Computed values

When monoclinic InSeBr (P21/c) is calculated with HSE06 with independent particles, at long wavelengths, the zero-frequency IPA birefringence from the HSE06 band structure is 0.132 and the independent-particle refractive index n(λ → ∞) from the HSE06 band structure is 2.32.
When thortveitite (Sc2Si2O7) (C2/m) is calculated with HSE06 with independent particles, at long wavelengths, the zero-frequency IPA birefringence from the HSE06 band structure is 0.051 and the independent-particle refractive index n(λ → ∞) from the HSE06 band structure is 1.74. In the lab, Sc2Si2O7 (C2/m) shows a refractive index of 1.809 (thortveitite, single crystal, at 589 nm, greatest principal value).
We ran HSE06 with independent particles, at long wavelengths on antiperovskite Sr3SbN (Pm-3m) and found that its zero-frequency IPA birefringence from the HSE06 band structure is 0.000 and its independent-particle refractive index n(λ → ∞) from the HSE06 band structure is 2.74.
We ran HSE06 with independent particles, at long wavelengths on monoclinic Cu2SiTe3 (Cc) and found that its zero-frequency IPA birefringence from the HSE06 band structure is 0.150 and its independent-particle refractive index n(λ → ∞) from the HSE06 band structure is 3.21.
We ran HSE06 with independent particles, at long wavelengths on monoclinic MgZn2Te3 (Cc) and found that its zero-frequency IPA birefringence from the HSE06 band structure is 0.006 and its independent-particle refractive index n(λ → ∞) from the HSE06 band structure is 2.50.
We ran HSE06 with independent particles, at long wavelengths on tetragonal K5CoO2Se (P4/mmm) and found that its zero-frequency IPA birefringence from the HSE06 band structure is 0.089 and its independent-particle refractive index n(λ → ∞) from the HSE06 band structure is 1.81.
We ran HSE06 with independent particles, at long wavelengths on NaCa3RuO6 (R-3c) and found that its zero-frequency IPA birefringence from the HSE06 band structure is 0.028 and its independent-particle refractive index n(λ → ∞) from the HSE06 band structure is 2.09.
We ran HSE06 with independent particles, at long wavelengths on pyrochlore Bi2Sn2O7 (Fd-3m) and found that its zero-frequency IPA birefringence from the HSE06 band structure is 0.000 and its independent-particle refractive index n(λ → ∞) from the HSE06 band structure is 2.19.
We ran HSE06 with independent particles, at long wavelengths on tetragonal BaMnBiF (P4/nmm) and found that its zero-frequency IPA birefringence from the HSE06 band structure is 0.221 and its independent-particle refractive index n(λ → ∞) from the HSE06 band structure is 2.77.
We ran HSE06 with independent particles, at long wavelengths on monoclinic K3GaO3 (C2/m) and found that its zero-frequency IPA birefringence from the HSE06 band structure is 0.035 and its independent-particle refractive index n(λ → ∞) from the HSE06 band structure is 1.63.
When spinel ZnFe2O4 (Fd-3m) is calculated with HSE06 with independent particles, at long wavelengths, the zero-frequency IPA birefringence from the HSE06 band structure is 0.000 and the independent-particle refractive index n(λ → ∞) from the HSE06 band structure is 2.06. Experiment gives it a refractive index of 2.36 (franklinite, at 589 nm).
We ran HSE06 with independent particles, at long wavelengths on Na2MnTeO6 (R3) and found that its zero-frequency IPA birefringence from the HSE06 band structure is 0.139 and its independent-particle refractive index n(λ → ∞) from the HSE06 band structure is 1.92.
We ran HSE06 with independent particles, at long wavelengths on wurtz-stannite Cu2MgSiS4 and found that its zero-frequency IPA birefringence from the HSE06 band structure is 0.047 and its independent-particle refractive index n(λ → ∞) from the HSE06 band structure is 2.31.
When triclinic Sr2La2MgTi3O12 (P1) is calculated with HSE06 with independent particles, at long wavelengths, the zero-frequency IPA birefringence from the HSE06 band structure is 0.021 and the independent-particle refractive index n(λ → ∞) from the HSE06 band structure is 2.10.
When rhombohedral LiSr3RuO6 (R-3c) is calculated with HSE06 with independent particles, at long wavelengths, the zero-frequency IPA birefringence from the HSE06 band structure is 0.054 and the independent-particle refractive index n(λ → ∞) from the HSE06 band structure is 2.08.
When tetragonal Ag2ZnSiTe4 (I-4) is calculated with HSE06 with independent particles, at long wavelengths, the zero-frequency IPA birefringence from the HSE06 band structure is 0.019 and the independent-particle refractive index n(λ → ∞) from the HSE06 band structure is 2.82.